DFT results

Formula	Space group	Method	Calculated bandgap [eV]
CoTi6As2	P-62m, hexagonal	r2SCAN	0.00
LaHCl2	R3m, rhombohedral	HSE06	5.63
Li2FrP	Pmmn, orthorhombic	HSE06	1.17
TiBi2CaO6	R3, rhombohedral	HSE06	4.09
IrAsS4	C2/m, monoclinic	HSE06	0.92
PdFr2Cl5	P4/mmm, tetragonal	HSE06	1.58
HfAg2Tl2Se4	C2/m, monoclinic	HSE06	1.04
AgK2I3	Pnma, orthorhombic	HSE06	3.75
TlNaCsSb	R3m, rhombohedral	r2SCAN+rVV10	0.88
AlZn3Nb12	Pmmm, orthorhombic	r2SCAN	0.00
AlMo2ScC2 MAX phase	-	r2SCAN	0.00
VLa2N2	C2/m, monoclinic	HSE06	0.00